First-principles data

ωB97M-V//ωB97X-D3(BJ) run on gas-phase reaction e + HfH₃ → HfH₂ + H⁺ + 2e (remark: not checked against measurements; spin-contaminated) finished: thermochemical threshold at 0 K = 16.59 eV
B2GP-PLYP-D3(BJ)//ωB97X-D3(BJ) run on gas-phase negative ion formation via e⁻ + SbHCl → SbCl + H⁻ (remark: not checked against measurements) finished: thermochemical threshold at 0 K = 1.92 eV